DFT results

FrK$_4$H$_5$ in C2/m / r²SCAN+rVV10 / rms displacement at 298 K (Fr, a): 0.188 Å / rms displacement at 298 K (Fr, b): 0.169 Å / rms displacement at 298 K (Fr, c): 0.174 Å / rms displacement at 298 K (K, a): 0.164 Å / rms displacement at 298 K (K, b): 0.164 Å / rms displacement at 298 K (K, c): 0.168 Å
Rb$_3$NpO$_4$(OH)$_2$·3H$_2$O in C2/c / r2SCAN / rms displacement at 298 K (O, a): 0.163 Å / rms displacement at 298 K (O, b): 0.167 Å / rms displacement at 298 K (O, c): 0.155 Å / rms displacement at 298 K (H, a): 0.183 Å / rms displacement at 298 K (H, b): 0.197 Å / rms displacement at 298 K (H, c): 0.178 Å
Sr$_6$AlIr$_2$O$_{12}$ in C2/m / r2SCAN / rms displacement at 298 K (Sr, a): 0.081 Å / rms displacement at 298 K (Sr, b): 0.081 Å / rms displacement at 298 K (Sr, c): 0.069 Å / rms displacement at 298 K (Al, a): 0.060 Å / rms displacement at 298 K (Al, b): 0.060 Å / rms displacement at 298 K (Al, c): 0.067 Å
BaYTe2F in #123 / r²SCAN+rVV10 / rms displacement at 298 K (F, c): 0.082 Å / rms displacement at 298 K (F, perpendicular to c): 0.165 Å
LiSmGe in P-62m / r2SCAN / rms displacement at 298 K (Li, c): 0.111 Å / rms displacement at 298 K (Li, perpendicular to c): 0.120 Å / rms displacement at 298 K (Sm, c): 0.082 Å / rms displacement at 298 K (Sm, perpendicular to c): 0.086 Å / rms displacement at 298 K (Ge, c): 0.078 Å / rms displacement at 298 K (Ge, perpendicular to c): 0.089 Å
Ba$_2$SrIn$_2$As$_4$ in C2/m / r²SCAN+rVV10 / rms displacement at 298 K (In, a): 0.104 Å / rms displacement at 298 K (In, b): 0.101 Å / rms displacement at 298 K (In, c): 0.116 Å / rms displacement at 298 K (As, a): 0.107 Å / rms displacement at 298 K (As, b): 0.101 Å / rms displacement at 298 K (As, c): 0.108 Å
delta-Ho$_2$Si$_2$O$_7$ in Pnma / r2SCAN / rms displacement at 298 K (O, a): 0.083 Å / rms displacement at 298 K (O, b): 0.082 Å / rms displacement at 298 K (O, c): 0.081 Å
Hf$_2$O(PO$_4$)$_2$ in Cmce / r2SCAN / rms displacement at 298 K (Hf, a): 0.059 Å / rms displacement at 298 K (Hf, b): 0.052 Å / rms displacement at 298 K (Hf, c): 0.057 Å / rms displacement at 298 K (P, a): 0.063 Å / rms displacement at 298 K (P, b): 0.056 Å / rms displacement at 298 K (P, c): 0.054 Å
Sm$_2$Zn(SO$_4$)$_2$(TeO$_3$)$_2$ in P$\bar{1}$ / r2SCAN / rms displacement at 298 K (O, a): 0.119 Å / rms displacement at 298 K (O, b): 0.114 Å / rms displacement at 298 K (O, c): 0.109 Å
La$_2$OSe$_2$ in P2$_1$/c / r2SCAN / rms displacement at 298 K (Se, a): 0.095 Å / rms displacement at 298 K (Se, b): 0.097 Å / rms displacement at 298 K (Se, c): 0.095 Å
K2TcF6 in P-3m1 / r2SCAN / rms displacement at 298 K (K, c): 0.144 Å / rms displacement at 298 K (K, perpendicular to c): 0.136 Å / rms displacement at 298 K (Tc, c): 0.112 Å / rms displacement at 298 K (Tc, perpendicular to c): 0.096 Å / rms displacement at 298 K (F, c): 0.151 Å / rms displacement at 298 K (F, perpendicular to c): 0.148 Å
MgHfN$_2$ in R$\bar{3}$m / r2SCAN / rms displacement at 298 K (Mg, c): 0.066 Å / rms displacement at 298 K (Mg, perpendicular to c): 0.075 Å / rms displacement at 298 K (Hf, c): 0.060 Å / rms displacement at 298 K (Hf, perpendicular to c): 0.050 Å / rms displacement at 298 K (N, c): 0.061 Å / rms displacement at 298 K (N, perpendicular to c): 0.060 Å